Relaxed structures from a DFT study of an ordered monolayer of the carboxylic acid C19H38O2 (R-COOH → RCOO* + ½ H2, R = octadecyl) on bare Ru(0001)

They can include metastable forms, forms that only their symmetry keeps from distorting, and reference structures, such as a clean host or a free molecule. Many lattices were held, and may come from another functional. Learned potentials proposed many of the starting structures, and made any amorphous part.

A slab (19 C, 37 H, 2 O and 12 Ru atoms), relaxed in rev-vdW-DF2 with the first 6 atoms held:
70
Lattice="-4.0455 -2.3357 0 0 -4.6713 0 0 0 54" pbc="T T F"
Ru -2.697 -3.114 1
Ru 0 -3.114 1
Ru -1.349 -0.779 1
Ru -1.349 -3.893 3.126
Ru -2.697 -1.557 3.126
Ru 0 -1.557 3.126
Ru -4.044 -5.449 5.272
Ru -2.693 -3.114 5.276
Ru -1.344 -0.781 5.272
Ru -4.044 -3.894 7.295
Ru -1.353 -3.89 7.345
Ru -2.694 -1.564 7.345
O -1.58 -3.779 9.434
O -2.71 -1.811 9.435
C -2.304 -2.887 9.994
C -2.77 -3.153 11.405
H -2.875 -4.247 11.508
H -3.77 -2.698 11.505
H -0.84 -3.058 12.402
H -1.73 -1.524 12.399
C -1.849 -2.618 12.509
C -2.43 -2.95 13.883
H -2.564 -4.048 13.958
H -3.45 -2.521 13.953
H -0.587 -2.901 15.027
H -1.47 -1.368 15.016
C -1.605 -2.467 15.074
H -2.399 -3.934 16.449
C -2.261 -2.834 16.405
H -3.283 -2.405 16.433
H -0.469 -2.805 17.624
C -1.49 -2.375 17.641
H -1.355 -1.275 17.606
C -2.187 -2.761 18.945
H -2.338 -3.859 18.967
H -3.204 -2.319 18.958
H -0.416 -2.767 20.193
C -1.435 -2.329 20.203
H -1.29 -1.23 20.189
H -2.295 -3.83 21.504
C -2.15 -2.731 21.493
H -3.169 -2.295 21.498
H -0.394 -2.743 22.761
C -1.412 -2.306 22.763
H -1.268 -1.207 22.753
C -2.138 -2.712 24.046
H -3.158 -2.279 24.043
H -2.279 -3.811 24.054
H -0.389 -2.716 25.324
C -1.411 -2.285 25.32
H -1.272 -1.185 25.314
H -2.285 -3.796 26.601
C -2.14 -2.697 26.599
H -3.159 -2.261 26.597
H -0.397 -2.721 27.882
C -1.414 -2.28 27.878
H -1.264 -1.181 27.874
H -3.166 -2.248 29.148
H -2.296 -3.786 29.158
C -2.148 -2.688 29.155
H -0.409 -2.714 30.444
C -1.425 -2.27 30.435
H -1.271 -1.172 30.43
H -2.317 -3.77 31.71
C -2.166 -2.674 31.71
H -3.18 -2.231 31.695
H -0.439 -2.717 33.045
C -1.439 -2.254 32.987
H -1.299 -1.161 33.024
H -1.998 -2.552 33.888

A slab (19 C, 37 H, 2 O and 12 Ru atoms), relaxed in rev-vdW-DF2 with the first 6 atoms held:
70
Lattice="-4.0455 -2.3357 0 0 -4.6713 0 0 0 54" pbc="T T F"
Ru -2.697 -3.114 1
Ru 0 -3.114 1
Ru -1.349 -0.779 1
Ru -1.349 -3.893 3.126
Ru -2.697 -1.557 3.126
Ru 0 -1.557 3.126
Ru -4.041 -5.45 5.276
Ru -2.694 -3.118 5.276
Ru -1.343 -0.781 5.282
Ru -0.004 -1.554 7.302
Ru -2.689 -6.219 7.351
Ru -1.351 -3.902 7.357
O -2.632 -6.023 9.436
O -1.507 -4.052 9.458
C -2.184 -4.976 10.021
H -3.572 -4.302 11.43
C -2.583 -4.806 11.468
H -2.773 -5.806 11.888
H -1.479 -3.007 11.924
H -0.653 -4.497 12.397
C -1.643 -4.005 12.363
H -3.207 -3.389 13.718
C -2.223 -3.895 13.774
H -2.439 -4.913 14.153
H -1.152 -2.134 14.461
C -1.353 -3.17 14.798
H -0.365 -3.665 14.865
H -2.997 -2.654 16.102
C -2.009 -3.15 16.179
H -2.226 -4.192 16.484
H -0.994 -1.417 17.008
C -1.194 -2.473 17.28
H -0.201 -2.958 17.357
C -1.894 -2.534 18.638
H -2.886 -2.046 18.559
H -2.103 -3.593 18.886
H -0.926 -0.828 19.566
C -1.11 -1.898 19.787
H -0.109 -2.368 19.855
H -2.824 -6.224 21.063
C -1.826 -2.029 21.132
H -2.021 -3.101 21.333
H -0.888 -5.021 22.136
C -1.063 -1.429 22.314
H -0.058 -1.891 22.377
H -2.795 -5.82 23.582
C -1.793 -1.618 23.644
H -1.979 -2.699 23.805
H -0.874 -4.64 24.71
H -0.039 -1.513 24.91
C -1.046 -1.054 24.853
H -2.793 -5.503 26.114
C -1.783 -1.286 26.172
H -1.953 -2.373 26.308
H -0.888 -4.318 27.272
C -1.053 -0.735 27.397
H -0.042 -1.188 27.455
H -2.811 -5.208 28.644
C -1.803 -5.665 28.704
H -1.975 -2.083 28.816
H -0.913 -4.049 29.842
C -1.084 -5.139 29.945
H -0.076 -0.924 30.007
C -1.847 -5.414 31.242
H -2.846 -4.942 31.179
H -2.034 -1.829 31.329
H -0.942 -3.826 32.437
C -1.119 -4.914 32.489
H -0.135 -0.731 32.596
H -1.696 -5.117 33.405

A slab (19 C, 37 H, 2 O and 12 Ru atoms), relaxed in rev-vdW-DF2 with the first 6 atoms held:
70
Lattice="-4.0455 -2.3357 0 0 -4.6713 0 0 0 54" pbc="T T F"
Ru -2.697 -3.114 1
Ru 0 -3.114 1
Ru -1.349 -0.779 1
Ru -1.349 -3.893 3.126
Ru -2.697 -1.557 3.126
Ru 0 -1.557 3.126
Ru -4.042 -5.453 5.28
Ru -2.692 -3.113 5.275
Ru -1.347 -0.781 5.275
Ru -2.697 -1.557 7.3
Ru -0.002 -1.567 7.344
Ru -1.34 -3.887 7.359
O -0.059 -1.757 9.42
O -1.189 -3.724 9.468
C -0.587 -2.75 10.03
C -0.455 -2.727 11.537
H -3.946 -2.461 11.617
H -3.56 -4.529 11.75
H -1.264 -2.083 11.931
C -0.458 -4.082 12.239
H -1.489 -4.47 12.294
H -2.862 -2.056 13.643
C -3.89 -6.317 13.653
H -3.77 -5.251 13.925
H -0.773 -1.06 14.565
C -0.633 -4.653 14.778
H -1.652 -4.219 14.818
C -3.989 -6.807 16.13
H -2.988 -2.61 16.096
H -3.799 -5.726 16.288
H -0.879 -1.435 17.211
C -0.719 -5.016 17.329
H -1.73 -4.562 17.352
H -3.044 -2.859 18.631
H -3.884 -5.981 18.748
C -0.008 -0.066 18.653
H -0.911 -1.66 19.814
H -1.779 -4.793 19.899
C -0.762 -0.564 19.885
H -3.932 -6.139 21.249
H -3.081 -3.014 21.187
C -0.048 -0.227 21.194
H -1.817 -4.92 22.441
H -0.945 -1.786 22.406
C -0.799 -0.687 22.442
H -3.117 -3.087 23.745
C -0.088 -0.308 23.74
H -3.98 -6.217 23.764
H -1.851 -4.97 24.997
H -0.98 -1.837 24.99
C -0.833 -0.738 25.003
H -4.002 -6.242 26.289
H -3.142 -3.114 26.293
C -0.112 -0.333 26.287
H -1.866 -4.967 27.556
H -1.003 -1.837 27.565
C -0.85 -0.74 27.562
H -4.016 -6.231 28.833
H -3.151 -3.101 28.844
C -0.122 -0.322 28.839
H -1.877 -4.963 30.104
H -1.001 -1.825 30.126
C -0.858 -0.726 30.116
H -0.016 -3.866 31.386
H -3.162 -3.048 31.399
C -0.141 -0.294 31.395
H -1.895 -4.965 32.694
H -0.98 -1.818 32.715
C -0.878 -0.72 32.665
H -0.35 -0.391 33.573

A slab (38 C, 74 H, 4 O and 28 Ru atoms), relaxed in rev-vdW-DF2 with the first 14 atoms held:
144
Lattice="-9.4395 2.3357 0 0 -4.6713 0 0 0 54" pbc="T T F"
Ru -5.394 -3.114 1
Ru -2.697 -3.114 1
Ru 0 -3.114 1
Ru -6.742 -0.779 1
Ru -4.045 -0.779 1
Ru -1.349 -0.779 1
Ru -8.091 1.557 1
Ru -1.349 -3.893 3.126
Ru -8.091 -1.557 3.126
Ru -5.394 -1.557 3.126
Ru -2.697 -1.557 3.126
Ru 0 -1.557 3.126
Ru -6.742 0.779 3.126
Ru -4.045 0.779 3.126
Ru -5.391 -3.122 5.272
Ru -2.698 -3.122 5.27
Ru -9.432 -0.781 5.277
Ru -6.743 -0.789 5.28
Ru -4.048 -0.778 5.265
Ru -1.344 -0.786 5.27
Ru -8.087 1.555 5.286
Ru -1.357 -3.894 7.333
Ru -5.359 -1.559 7.306
Ru -9.432 0.77 7.304
Ru -4.075 0.766 7.305
Ru -8.082 -1.575 7.37
Ru -2.706 -1.576 7.351
Ru -6.731 0.777 7.381
O -1.47 -3.728 9.396
O -2.638 -1.777 9.445
O -8.024 -1.776 9.476
O -6.848 0.956 9.483
C -2.078 -2.782 10.002
C -7.435 -2.741 10.07
H -3.687 0.178 11.129
C -2.206 -2.934 11.486
C -7.441 -2.76 11.586
H -4.356 -2.969 11.75
H -8.677 0.137 11.661
C -3.507 -3.67 11.846
H -1.344 -3.521 11.837
H -0.134 -0.691 11.897
H -6.505 1.433 11.916
H -2.183 -1.945 11.969
H -7.454 -1.721 11.956
C -8.635 1.123 12.159
H -5.171 -0.808 13.076
H -2.62 -0.332 13.276
C -3.408 0.446 13.262
C -8.524 0.936 13.68
H -0.324 -3.168 13.767
C -4.698 -0.138 13.822
H -3.047 -3.436 13.946
H -7.572 0.42 13.905
H -5.419 0.683 14.004
H -1.189 -1.672 14.132
H -8.458 1.927 14.173
C -0.233 -2.202 14.3
H -3.808 -1.776 14.9
H -6.351 -1.938 15.13
C -4.448 -0.9 15.12
H -1.311 -4.263 15.763
C -0.076 -2.489 15.797
C -5.711 -1.368 15.833
H -3.859 -0.265 15.808
H -8.557 -0.679 15.97
H -6.304 -0.485 16.142
H -2.178 -2.795 16.229
C -1.22 -3.336 16.362
H -0.008 -1.535 16.357
H -4.85 -3.134 16.728
C -5.402 -2.231 17.053
H -7.345 1.496 17.166
H -4.711 -1.681 17.723
H -2.259 -0.834 17.746
C -1.055 -3.709 17.837
C -6.639 -2.65 17.84
H -0.09 -4.234 17.976
H -7.171 -1.746 18.194
H -3.152 0.606 18.251
H -0.99 -2.787 18.447
C -2.185 0.079 18.371
H -5.787 0.218 18.673
C -6.312 1.125 19.032
H -8.261 0.197 19.172
H -5.595 -3.025 19.695
H -3.192 -2.133 19.741
C -2.006 -0.324 19.835
C -7.542 0.714 19.837
H -1.035 -0.844 19.956
H -8.062 1.623 20.199
H -4.097 -0.704 20.258
C -3.124 -1.222 20.368
H -1.942 -4.084 20.461
H -6.689 -1.093 20.663
C -7.21 -0.185 21.026
H -9.16 -1.112 21.178
H -6.488 0.333 21.687
H -4.109 -3.44 21.752
C -2.927 -1.627 21.83
C -8.437 -0.595 21.838
H -1.953 -2.142 21.939
H -8.955 0.314 22.202
H -5.011 -2.012 22.279
C -4.036 -2.527 22.377
H -2.857 -0.715 22.456
H -7.581 -2.403 22.662
C -8.099 -1.494 23.026
H -0.607 -0.089 23.198
H -7.372 -0.975 23.682
C -3.817 -2.928 23.836
C -9.319 -1.903 23.85
H -5.01 -0.062 23.783
H -2.844 -3.447 23.933
H -0.395 -3.329 24.215
H -5.895 1.373 24.317
C -4.922 0.852 24.403
H -3.735 -2.013 24.456
H -8.454 0.964 24.674
C -8.968 1.875 25.039
H -1.471 -1.397 25.246
H -8.234 -2.272 25.681
H -5.903 -1.333 25.837
C -0.737 -0.864 25.883
H -3.718 -0.075 25.944
C -4.686 0.456 25.861
H -1.252 0.047 26.244
C -5.795 -0.415 26.448
H -6.762 0.118 26.366
H -4.581 -3.299 26.474
H -9.299 -0.319 26.715
C -0.37 -1.743 27.079
H -2.326 -2.678 27.337
H -9.071 1.126 27.705
H -6.839 -2.569 27.905
C -1.576 -2.132 27.933
C -5.555 -0.807 27.907
H -4.603 -1.365 27.98
H -2.068 -1.236 28.347
C -6.691 -1.646 28.491
H -7.643 -1.089 28.476
H -5.417 0.108 28.511
H -1.286 -2.776 28.778
H -6.491 -1.94 29.533

A slab (38 C, 74 H, 4 O and 28 Ru atoms), relaxed in rev-vdW-DF2 with the first 14 atoms held:
144
Lattice="-9.4395 2.3357 0 0 -4.6713 0 0 0 54" pbc="T T F"
Ru -5.394 -3.114 1
Ru -2.697 -3.114 1
Ru 0 -3.114 1
Ru -6.742 -0.779 1
Ru -4.045 -0.779 1
Ru -1.349 -0.779 1
Ru -8.091 1.557 1
Ru -1.349 -3.893 3.126
Ru -8.091 -1.557 3.126
Ru -5.394 -1.557 3.126
Ru -2.697 -1.557 3.126
Ru 0 -1.557 3.126
Ru -6.742 0.779 3.126
Ru -4.045 0.779 3.126
Ru -5.387 -3.11 5.27
Ru -2.702 -3.111 5.266
Ru -9.438 -0.773 5.274
Ru -6.744 -0.777 5.288
Ru -4.047 -0.775 5.273
Ru -1.344 -0.774 5.277
Ru -8.083 1.565 5.274
Ru -1.363 -3.901 7.296
Ru -0.013 -1.551 7.346
Ru -6.723 0.775 7.303
Ru -4.042 0.775 7.314
Ru -8.071 -1.559 7.376
Ru -5.396 -1.551 7.37
Ru -2.694 -1.547 7.351
O -2.505 -1.665 9.433
O -0.236 -1.636 9.417
O -7.841 -1.648 9.492
O -5.574 -1.605 9.463
C -1.365 -1.842 9.981
C -6.701 -1.708 10.064
H -3.059 -3.672 11.11
H -0.529 -3.163 11.369
C -1.327 -2.399 11.378
C -6.633 -1.917 11.568
H -7.836 0.956 11.583
H -5.648 -2.364 11.78
C -2.641 -2.989 11.874
H -8.722 -2.266 12.022
H -3.386 -2.184 12.004
H -6.627 -0.917 12.044
H -0.969 -1.609 12.06
C -7.754 1.895 12.16
H -1.736 0.083 12.994
H -4.278 -0.175 13.126
C -2.416 -3.736 13.184
C -7.528 1.588 13.646
H -8.761 -0.189 13.69
H -6.562 1.061 13.767
H -1.879 -3.083 13.897
C -3.685 0.417 13.851
H -4.32 -3.396 14.145
H -7.427 -2.133 14.208
H -0.164 -1.052 14.186
C -8.641 0.744 14.274
H -2.796 -1.325 14.761
C -3.369 -0.433 15.079
H -5.292 -1.421 15.199
H -0.202 -3.73 15.721
H -2.694 0.134 15.749
C -8.41 0.384 15.744
H -7.448 -0.154 15.845
C -4.595 -0.877 15.868
H -1.055 -2.271 16.24
H -5.146 0.016 16.221
C -0.093 -2.812 16.332
H -8.306 1.312 16.341
H -3.708 -2.663 16.702
C -4.24 -1.76 17.061
H -6.176 -2.706 17.234
H -3.521 -1.224 17.711
H -1.092 -0.322 17.738
C -9.314 -0.869 17.794
C -5.452 -2.179 17.887
H -8.348 -1.404 17.89
H -1.959 -3.548 18.274
H -5.977 -1.274 18.252
C -0.993 -4.082 18.361
H -9.218 0.046 18.411
H -4.575 0.695 18.709
C -5.098 -3.07 19.074
H -7.039 0.664 19.245
H -4.372 -2.544 19.725
H -1.976 -1.616 19.757
C -0.77 0.181 19.818
C -6.314 1.189 19.899
H -9.241 1.987 19.907
H -6.836 -2.575 20.261
H -2.852 -0.177 20.298
H -0.676 -3.581 20.443
C -1.882 -0.706 20.382
H -5.445 -0.61 20.727
C -5.967 0.297 21.089
H -7.909 -0.642 21.259
H -5.243 0.823 21.742
H -2.857 -2.911 21.787
C -1.652 -1.113 21.838
H -0.682 -1.641 21.923
C -7.186 -0.114 21.912
H -3.731 -1.473 22.328
H -7.709 0.794 22.271
C -2.76 -2 22.409
H -1.556 -0.203 22.462
H -6.316 -1.911 22.744
C -6.836 -1.001 23.105
H -8.777 -1.941 23.295
H -6.108 -0.474 23.752
H -3.732 0.474 23.831
H -1.551 -2.932 23.944
C -2.521 -2.402 23.864
C -8.049 -1.41 23.939
H -8.568 -0.501 24.3
C -3.626 -3.283 24.448
H -4.596 -2.754 24.375
H -2.419 -1.489 24.483
H -7.168 1.468 24.767
C -7.684 -2.294 25.131
H -0.181 -0.901 25.354
H -6.948 -1.763 25.766
C -3.372 -3.679 25.903
H -4.601 -0.79 25.892
H -2.405 0.456 25.972
C -8.885 1.971 25.985
H -9.402 -1.791 26.349
H -5.441 0.664 26.444
H -3.254 -2.763 26.514
C -4.476 0.125 26.506
H -7.997 0.183 26.808
C -8.505 1.093 27.178
H -1.021 -2.173 27.446
H -7.761 1.627 27.797
H -5.491 -2.039 27.969
C -0.264 -1.635 28.041
H -3.255 -0.83 28.01
C -4.209 -0.275 27.958
H -0.75 -0.742 28.469
C -5.331 -1.121 28.559
H -6.283 -0.565 28.572
H -4.064 0.638 28.565
H -9.407 0.047 28.876
H -5.104 -1.423 29.593

A slab (38 C, 74 H, 4 O and 28 Ru atoms), relaxed in rev-vdW-DF2 with the first 14 atoms held:
144
Lattice="-9.4395 2.3357 0 0 -4.6713 0 0 0 54" pbc="T T F"
Ru -5.394 -3.114 1
Ru -2.697 -3.114 1
Ru 0 -3.114 1
Ru -6.742 -0.779 1
Ru -4.045 -0.779 1
Ru -1.349 -0.779 1
Ru -8.091 1.557 1
Ru -1.349 -3.893 3.126
Ru -8.091 -1.557 3.126
Ru -5.394 -1.557 3.126
Ru -2.697 -1.557 3.126
Ru 0 -1.557 3.126
Ru -6.742 0.779 3.126
Ru -4.045 0.779 3.126
Ru -5.39 -3.116 5.273
Ru -2.699 -3.118 5.266
Ru -9.437 -0.785 5.28
Ru -6.739 -0.784 5.285
Ru -4.041 -0.778 5.27
Ru -1.344 -0.78 5.266
Ru -8.084 1.564 5.271
Ru -0.009 -1.572 7.335
Ru -2.737 -1.546 7.298
Ru -6.719 0.773 7.302
Ru -4.044 0.787 7.314
Ru -1.367 -3.882 7.351
Ru -8.058 -1.567 7.357
Ru -5.382 -1.554 7.394
O -1.43 -3.582 9.425
O -0.212 -1.666 9.393
O -7.862 -1.592 9.445
O -5.598 -1.518 9.516
C -0.973 -2.52 9.966
C -6.752 -1.509 10.07
H -3.412 -2.976 11.103
H -1.652 -1.093 11.328
C -1.419 -2.172 11.362
H -8.861 -1.988 11.643
C -6.815 -1.3 11.572
H -6.939 -0.204 11.697
C -2.618 -2.962 11.873
H -2.334 -4.015 12.043
H -0.556 -2.268 12.046
H -5.833 -1.549 12.004
C -7.964 -2.025 12.284
H -7.71 1.574 12.384
H -3.564 -1.348 12.939
C -3.152 -2.351 13.164
H -5.032 1.234 13.158
H -8.575 -0.384 13.551
C -8.28 -1.445 13.668
H -0.813 -0.004 13.722
C -4.212 -3.192 13.865
H -2.314 -2.181 13.869
H -3.771 0.51 14.166
H -7.368 -1.433 14.293
C -9.392 -2.199 14.405
H -9.035 1.456 14.658
H -5.245 -1.534 14.784
C -4.78 -2.49 15.094
H -6.619 1.042 15.199
H -0.879 -2.86 15.415
C -0.442 -3.841 15.681
H -3.946 -2.211 15.768
H -2.303 -0.277 15.781
C -5.792 1.348 15.872
H -5.312 0.41 16.211
H -9.019 -1.285 16.339
C -1.477 0.013 16.461
H -6.855 -1.65 16.733
H -1.013 -0.935 16.796
C -6.365 -2.582 17.076
H -8.172 0.911 17.224
H -2.558 -2.998 17.335
C -2.059 -3.926 17.673
H -5.534 -2.259 17.734
H -3.86 -0.45 17.812
C -7.355 1.26 17.887
H -1.234 -3.602 18.338
H -6.85 0.345 18.254
C -3.051 -0.096 18.482
H -8.466 -1.744 18.7
H -2.542 -1.008 18.851
C -7.95 -2.651 19.069
H -0.285 -1.538 19.244
H -4.195 -3.119 19.292
H -7.13 -2.288 19.719
C -3.668 0.653 19.664
H -5.441 -0.577 19.837
C -8.917 1.182 19.9
H -2.858 -3.644 20.321
H -8.389 0.289 20.286
C -4.636 -0.193 20.494
H -0.63 -4.168 20.678
H -4.107 -1.086 20.88
C -0.095 -0.385 21.065
H -5.798 -3.214 21.275
H -1.849 -1.633 21.26
H -8.725 -2.328 21.712
C -5.261 0.571 21.663
C -1.047 -1.228 21.909
H -7.024 -0.669 21.863
H -0.505 -2.107 22.307
H -4.455 0.967 22.312
C -6.218 -0.269 22.51
H -2.215 0.428 22.667
H -5.681 -1.152 22.908
C -1.676 -0.453 23.065
H -3.433 -1.697 23.268
H -7.375 1.396 23.267
H -0.873 -0.048 23.712
C -6.84 0.512 23.668
C -2.628 -1.293 23.913
H -8.613 -0.71 23.888
H -2.086 -2.173 24.31
H -6.032 0.915 24.311
C -7.8 -0.311 24.527
H -3.786 0.368 24.674
H -7.27 -1.196 24.928
C -3.249 -0.514 25.072
H -5.02 -1.736 25.291
H -8.933 1.372 25.277
H -2.44 -0.112 25.712
C -8.409 0.485 25.682
H -0.76 -3.043 25.92
C -4.202 -1.347 25.928
H -3.668 -2.237 26.312
H -7.593 0.88 26.319
C -9.375 -0.321 26.55
H -5.311 0.333 26.711
H -8.856 -1.212 26.951
C -4.801 -0.568 27.1
H -6.607 -1.77 27.312
H -1.049 -0.966 27.305
C -0.522 -1.85 27.709
H -3.981 -0.199 27.745
C -5.779 -1.393 27.935
H -2.32 -3.051 27.99
H -9.135 0.882 28.329
H -5.278 -2.267 28.385
C -1.477 -2.661 28.584
H -6.219 -0.8 28.752
H -0.964 -3.525 29.038
H -1.898 -2.053 29.401

A slab (19 C, 37 H, 2 O and 16 Ru atoms), relaxed in rev-vdW-DF2 with the first 8 atoms held:
74
Lattice="-5.394 0 0 0 -4.6713 0 0 0 54" pbc="T T F"
Ru -2.697 -3.114 1
Ru 0 -3.114 1
Ru -4.045 -0.779 1
Ru -1.349 -0.779 1
Ru -4.045 -3.893 3.126
Ru -1.349 -3.893 3.126
Ru -2.697 -1.557 3.126
Ru 0 -1.557 3.126
Ru -2.695 -3.131 5.269
Ru -0.003 -3.117 5.264
Ru -4.048 -0.788 5.262
Ru -1.349 -0.789 5.268
Ru -4.079 -3.896 7.302
Ru -5.365 -1.571 7.304
Ru -1.341 -3.919 7.362
Ru -2.705 -1.562 7.354
O -2.606 -1.375 9.433
O -1.384 -4.13 9.462
C -1.961 -0.446 10.032
H -0.14 -1.932 11.137
C -1.814 -0.594 11.522
H -5.063 -0.352 11.791
H -2.592 -1.29 11.866
C -0.422 -1.157 11.876
H -1.968 -4.288 12.011
H -3.985 -2.882 12.936
H -1.117 -2.624 13.292
C -0.412 -1.771 13.276
C -4.429 -2.25 13.731
H -3.755 -1.379 13.846
H -0.811 -1.042 14.01
H -2.597 -4.081 14.703
H -5.115 -3.928 14.911
C -4.463 -3.042 15.037
C -3.081 -3.493 15.508
H -2.436 -2.606 15.663
H -4.939 -2.43 15.829
H -1.231 -0.669 16.459
H -3.749 -0.551 16.624
C -3.115 -4.328 16.786
C -1.731 -0.094 17.264
H -1.1 -3.871 17.431
H -3.614 -3.75 17.589
H -5.264 -1.932 18.22
H -2.391 -1.836 18.367
C -1.766 -0.937 18.537
C -0.382 -1.364 19.023
H -5.153 -0.465 19.197
H -2.276 -0.367 19.339
H -3.922 -3.215 19.977
H -1.046 -3.108 20.12
C -0.419 -2.212 20.294
C -4.431 -2.644 20.78
H -3.804 -1.748 20.954
H -0.929 -1.643 21.097
H -2.581 -4.498 21.746
H -5.101 -4.388 21.875
C -4.474 -3.492 22.05
C -3.094 -3.925 22.545
H -2.467 -3.029 22.719
H -4.986 -2.922 22.851
H -1.256 -1.113 23.53
H -3.772 -0.991 23.641
C -3.145 -0.096 23.819
C -1.768 -0.53 24.322
H -1.139 -4.306 24.489
H -3.66 -4.194 24.614
H -5.284 -2.341 25.322
H -2.441 -2.259 25.431
C -1.819 -1.361 25.605
C -0.434 -1.776 26.099
H -5.215 -0.894 26.348
H -2.337 -0.782 26.392
H -0.491 -2.412 26.996

A slab (19 C, 37 H, 2 O and 16 Ru atoms), relaxed in rev-vdW-DF2 with the first 8 atoms held:
74
Lattice="-5.394 0 0 0 -4.6713 0 0 0 54" pbc="T T F"
Ru -2.697 -3.114 1
Ru 0 -3.114 1
Ru -4.045 -0.779 1
Ru -1.349 -0.779 1
Ru -4.045 -3.893 3.126
Ru -1.349 -3.893 3.126
Ru -2.697 -1.557 3.126
Ru 0 -1.557 3.126
Ru -5.393 -3.111 5.272
Ru -2.698 -3.114 5.277
Ru -4.051 -0.774 5.259
Ru -1.343 -0.775 5.258
Ru -5.393 -1.562 7.314
Ru -2.699 -1.565 7.295
Ru -4.035 -3.889 7.368
Ru -1.359 -3.887 7.357
O -1.554 -3.975 9.443
O -3.824 -4.025 9.467
C -2.679 -4.157 10.024
H -0.897 -1.173 11.159
C -2.655 -4.629 11.463
H -3.422 -0.749 11.542
H -0.567 -4.302 11.941
C -1.287 -0.469 11.917
H -3.013 -3.804 12.109
H -4.909 -2.271 12.95
H -2.035 -2.029 13.216
C -1.343 -1.167 13.275
C -5.367 -1.654 13.749
H -4.695 -0.784 13.886
H -1.776 -0.488 14.037
H -3.544 -3.499 14.729
H -0.674 -3.351 14.892
C -0.027 -2.466 15.042
C -4.046 -2.921 15.532
H -3.405 -2.035 15.709
H -0.518 -1.866 15.834
H -2.208 -0.101 16.499
H -4.731 -4.664 16.615
C -4.104 -3.771 16.8
C -2.728 -4.21 17.301
H -2.103 -3.317 17.495
H -4.621 -3.202 17.599
H -0.887 -1.392 18.267
H -3.41 -1.298 18.364
C -2.79 -0.402 18.561
C -1.415 -0.836 19.068
H -0.795 -4.612 19.268
H -3.316 -4.515 19.361
H -4.97 -2.694 20.037
H -2.098 -2.598 20.124
C -1.479 -1.702 20.325
C -0.106 -2.137 20.836
H -4.881 -1.242 21.037
H -2.009 -1.147 21.124
H -3.665 -3.998 21.819
H -0.793 -3.898 21.892
C -0.174 -3.002 22.093
C -4.198 -3.436 22.612
H -3.579 -2.539 22.81
H -0.707 -2.445 22.89
H -2.373 -0.627 23.623
H -4.891 -0.516 23.676
C -4.273 -4.291 23.876
C -2.907 -0.051 24.405
H -2.285 -3.825 24.592
H -4.81 -3.728 24.665
H -1.057 -1.882 25.454
H -3.602 -1.785 25.493
C -2.986 -0.886 25.683
C -1.613 -1.302 26.211
H -1.001 -0.42 26.462
H -3.523 -0.31 26.46
H -1.695 -1.924 27.116
